Simulation summary

Ba<sub>2</sub>BiSb<sub>3</sub> (space group C2/m) was studied in MACE-MPA-0 (machine-learned potential) (remark: doubtful), where its mean atomic volume equals 34.6 Å³ per atom.